DFT results

formula	symmetry	case	functional	volume [Å³ per atom]
B2 CuZr	-	+1.5% strain applied along the [111] axis	MACE-MPA-0 (machine-learned potential)	18
Sr3Sc2O6	I4/mmm	-	PET-OMAD-S (machine-learned potential)	15